Q: What does DFT (PBE) give for SmVB3C (Pbam, orthorhombic)?
A: The formation energy from the elements is -0.5 eV atom⁻¹.